Crystal	Symmetry	System	Method	Result
ScCsTe3	P21/c, #14	no spin	r²SCAN	density 4.86 g/cm³; cohesive energy 3.41 eV/atom
Rb3InN2	R-3m	-	GGA-PBE	volume 29.9 Å³/atom
Ca2AsH	P4/nmm	-	the Wannier-Mott model (on r2SCAN's masses and permittivity)	radius of the exciton by the Wannier-Mott model 6.3 Å; binding energy of the exciton by the Wannier-Mott model 0.150 eV
PtPaP	I41md, #109	-	r²SCAN	volume 19.1 Å³/atom
In4PdSr	Cmcm, #63	-	r²SCAN	magnetic moment 0.00 μB/atom
Fe4ZnB4	Pmmn	-	r²SCAN	density 7.04 g/cm³; energy above competing phases 18 meV/atom; cohesive energy 5.21 eV/atom; states at Fermi level 0.39 per eV per atom
NbLiS2	R3m, #160	-	r2SCAN+rVV10	formation energy -1.51 eV/atom
Ga3InAsP3	Pmm2, #25	-	a calculation of effective masses (r2SCAN on HSE06's structure, without spin-orbit coupling)	hole mass in the lightest direction 0.14 mₑ; holes' distance to the next band at their edge 0.24 eV; electrons' least distance to the next band, among the states near their edge 0.22 eV; holes' least distance to the next band, among the states near their edge 0.15 eV; mean mass of the heavier carrier in r2SCAN 0.36 mₑ